Simulation summary

monoclinic HfO2(001) after amination, with bridge-bonded NH2 at 3.8 nm⁻² and bridge-bonded OH at 3.8 nm⁻², O atom (bonded to H and C, and to Hf of the surface; accepting an H bond from N, donating an H bond to O) of intact adsorbed MeOH, coverage 0.95 per nm² by r²SCAN+rVV10 (remark: the surface is metastable, as it has a lower form) -> bond length O-H 0.99 Å, bond length O-C 1.43 Å, bond length O-Hf (to the surface) 2.39 Å, hydrogen-bond length from H to its acceptor (accepted from N) 2.28 Å, hydrogen-bond length from H to its acceptor (donated to O) 1.82 Å, height above the adsorbate-free surface's top heavy atom 0.7 Å
hydroxylated wurtzite ZnO(0001) (5.6 bridging OH/nm²), surface O atom (bonded to H and Zn, and to Sn of the adsorbate; donating an H bond to O; 0.6 Å above the adsorbate-free surface's top heavy atom) beside the adsorbed product of the step O-H* + SnMe(NMe2)3 → O-SnMe(NMe2)2* + HNMe2, coverage 0.92 per nm² by r²SCAN+rVV10 (remark: the slab has an unscreened polarization field; the product may have lower forms) -> bond length O-H 0.97 Å, bond length O-Zn 2.01 Å, bond length O-Sn (to the adsorbate) 2.14 Å, hydrogen-bond length from H to its acceptor (donated to O) 2.00 Å